Simulation summary

Task: estimate the AM05 result for the neutral P vacancy (site 4 of 4) in trigonal ordered Hf₀.₂₅Zr₀.₇₅P (space group P3m1, No. 156) (32-atom supercell, referenced to the pure elements) (remark: doubtful: it includes the strain energy of another functional's geometry).
Answer: formation energy 4.1 eV

Q: What does r2SCAN give for a neutral Si antisite on the Co site in tetragonal SrCoSi (space group P4/nmm, No. 129) (24-atom supercell, referenced to the pure elements)?
A: The formation energy is 1.0 eV.

Q: What does HSE06+D3(BJ) give for a neutral Sb interstitial in monoclinic SbTeI (antimony telluride iodide) (space group C2/m, No. 12) (36-atom supercell, referenced to the pure elements) (remark: doubtful: it includes the strain energy of another functional's geometry)?
A: The formation energy is 1.7 eV.

Q: What does PBEsol give for a neutral C vacancy (next to 3 Ta and 3 V) in TaNb3V2C3 (space group P3m1) (36-atom cell, from the pure elements)?
A: The formation energy is 3.0 eV.

Q: What does PBEsol+D3(BJ) give for a neutral P antisite on the N site (site 1 of 2) in trigonal Ga₆N₂P₃As (space group P3m1, No. 156) (36-atom supercell, referenced to the pure elements) (remark: doubtful: it includes the strain energy of another functional's geometry)?
A: The formation energy is -1.0 eV.

Task: estimate the MS0 result for a neutral Ga-on-P antisite (site 2 of 2) in Ga4P3Sb (space group I-42m) (32-atom cell, from the pure elements) (remark: doubtful: it includes the strain energy of another functional's geometry).
Answer: formation energy 2.0 eV

Task: estimate the PET-MAD-S 1.6 (machine-learned potential) result for a neutral Sc antisite on the Y site in trigonal YSc₂N₃ (space group P3̄m1, No. 164) (24-atom supercell, referenced to the pure elements).
Answer: formation energy -0.5 eV

Q: What does r2SCAN give for a neutral Ca vacancy in CaYAuAg (space group F-43m) (32-atom cell, from the pure elements)?
A: The formation energy is 2.1 eV.

Q: What does r2SCAN give for a neutral Zr antisite on the Hf site (next to 4 S) in monoclinic Hf₃ZrS₇Te (space group Pm, No. 6) (24-atom supercell, referenced to the pure elements) (remark: doubtful: it includes the strain energy of another functional's geometry)?
A: The formation energy is 0.0 eV.

Q: What does PBEsol give for the neutral Ga vacancy (site 2 of 3) in tetragonal Mg₂PdGa₈ (space group P4/mmm, No. 123) (33-atom supercell, referenced to the pure elements)?
A: The formation energy is 0.7 eV.

Task: estimate the HSE06 result for the neutral Si vacancy (8-fold site) in C49 titanium disilicide (supercell of 30 atoms, under titanium-rich conditions) (remark: doubtful: it includes the strain energy of another functional's geometry).
Answer: formation energy 0.6 eV

Q: What does PBEsol give for a neutral Al-on-Sb antisite (site 2 of 3) in In2Al4As3Sb3 (space group P3m1) (48-atom cell, from the pure elements) (remark: doubtful)?
A: The formation energy is 2.1 eV.

Q: What does HSE06 give for a neutral Ir-on-Ta antisite in TaIr5 (space group Cmmm) (36-atom cell, Ta-rich) (remark: doubtful: it includes the strain energy of another functional's geometry)?
A: The formation energy is 4.6 eV.

Q: What does HSE06 give for a neutral Mg interstitial in tetragonal Mg₄In₄Sn (space group I4/mmm, No. 139) (27-atom supercell, referenced to the pure elements) (remark: doubtful: it includes the strain energy of another functional's geometry)?
A: The formation energy is 2.1 eV.

Q: What does PBEsol give for a neutral Co vacancy in CoCuO3 (space group R-3) (40-atom cell, from the pure elements) (remark: doubtful: the cells may be in different spin or electronic states, so their differences needn't come from the stated change)?
A: The formation energy is 4.7 eV.

Task: estimate the vdW-DF3-opt2 result for a neutral Cu interstitial in tetragonal HfZrCu₂Sn₄ (space group P4mm, No. 99) (32-atom supercell, referenced to the pure elements) (remark: doubtful: it includes the strain energy of another functional's geometry).
Answer: formation energy 1.0 eV

Task: estimate the r2SCAN+rVV10 result for a neutral Hf antisite on the Mg site in cubic MgHfNi₄ (space group F4̄3m, No. 216) (24-atom supercell, referenced to the pure elements).
Answer: formation energy -0.5 eV

Q: What does optB88-vdW give for a neutral Te antisite on the S site (site 1 of 2) in trigonal Hf₃S₅Te (space group P31m, No. 157) (27-atom supercell, referenced to the pure elements) (remark: doubtful: it includes the strain energy of another functional's geometry)?
A: The formation energy is 1.7 eV.

Q: What does HSE06 give for a neutral Se interstitial in tetragonal Li₂MnSnSe₄ (space group I4̄, No. 82) (32-atom supercell, referenced to the pure elements) (remark: doubtful: it includes the strain energy of another functional's geometry)?
A: The formation energy is 1.4 eV.

Q: What does r2SCAN give for the neutral Ti vacancy (site 2 of 3) in monoclinic Ti₅Se₈ (space group C2/m, No. 12) (supercell of 26 atoms, under selenium-rich conditions)?
A: The formation energy is -0.2 eV.

Task: estimate the MACE-MPA-0 (machine-learned potential) result for a neutral Co vacancy in Ta2Ru5Co (space group P4/mmm) (32-atom cell, from the pure elements).
Answer: formation energy 2.1 eV

Task: estimate the SevenNet-0 (machine-learned potential) result for a neutral Au interstitial in orthorhombic Pd₂Au₃In (space group Fddd, No. 70) (36-atom supercell, referenced to the pure elements).
Answer: formation energy 2.6 eV

Q: What does MACE-MPA-0 (machine-learned potential) give for a neutral O interstitial in Zr3ZnIn2 (space group P4/mmm) (24-atom cell, from the pure elements)?
A: The formation energy is -4.0 eV.

Q: What does PET-OMAD-S (machine-learned potential) give for the neutral Au vacancy (site 3 of 4) in triclinic PdAu₇Ag₄ (space group P1̄, No. 2) (24-atom supercell, referenced to the pure elements)?
A: The formation energy is 0.9 eV.

Task: estimate the PBEsol result for the neutral Ba vacancy (7-fold site) in triclinic Ba₂AgCu (space group P1̄, No. 2) (32-atom supercell, referenced to the pure elements).
Answer: formation energy 1.8 eV

Q: What does PBEsol give for a neutral Ca-on-Sb antisite in Ca2Pt3Sb (space group R-3m) (24-atom cell, from the pure elements)?
A: The formation energy is 1.3 eV.

Task: estimate the LDA result for a neutral Ge interstitial in trigonal SnGeSeTe (space group P3m1, No. 156) (48-atom supercell, referenced to the pure elements) (remark: doubtful: it includes the strain energy of another functional's geometry).
Answer: formation energy 1.9 eV

Task: estimate the PBEsol result for the neutral Lu vacancy (site 1 of 4) in rhombohedral Ca₃Lu₄O₉ (space group R3, No. 146) (32-atom supercell, referenced to the pure elements).
Answer: formation energy 11.7 eV

Task: estimate the optPBE-vdW result for the neutral Si vacancy (site 7 of 11) in monoclinic Sn₂GeSi₁₁ (space group Cm, No. 8) (42-atom supercell, referenced to the pure elements) (remark: doubtful: it includes the strain energy of another functional's geometry).
Answer: formation energy 2.8 eV

Q: What does MACE-MPA-0 (machine-learned potential) give for a neutral Ta antisite on the vanadium site in cubic TaVFe₄ (space group F4̄3m, No. 216) (24-atom supercell, referenced to the pure elements)?
A: The formation energy is -0.5 eV.

Q: What does r2SCAN give for the neutral Sc vacancy in rhombohedral Sc₂IrCo₃ (space group R3̄m, No. 166) (24-atom supercell, referenced to the pure elements)?
A: The formation energy is 0.1 eV.

Task: estimate the SG4 result for a neutral In antisite on the Cu site (site 4 of 4) in triclinic AgCu₃In (space group P1̄, No. 2) (30-atom supercell, referenced to the pure elements) (remark: doubtful: it includes the strain energy of another functional's geometry).
Answer: formation energy 0.2 eV